{"formula": "GeSi3", "sg": "Imm2", "case": "+1.5% biaxial strain in the (010) plane", "xc": "SevenNet-0 (machine-learned potential)", "energy relative to the unstrained cell [meV/atom]": 4.391, "mean in-plane stress, positive in tension [GPa]": 2.147}
{"formula": "monoclinic PtCu₃", "sg": "C2/m", "case": "biaxial ε∥ = -1.5%, (100) plane", "xc": "MACE-MPA-0 (machine-learned potential)", "energy relative to the unstrained cell [meV/atom]": 5.788, "mean in-plane stress, positive in tension [GPa]": -4.928}
{"formula": "hexagonal TaNb₃N₄", "sg": "P6̄m2", "case": "biaxial ε∥ = -0.75%, (0001) plane", "xc": "PET-OMAD-S (machine-learned potential)", "energy relative to the unstrained cell [meV/atom]": 2.388, "mean in-plane stress, positive in tension [GPa]": -4.872}
{"formula": "cubic In₂Ge₂O₇", "case": "biaxial ε∥ = -1%, (110) plane", "xc": "r2SCAN", "energy relative to the unstrained cell [meV/atom]": 2.435, "mean in-plane stress, positive in tension [GPa]": -3.774}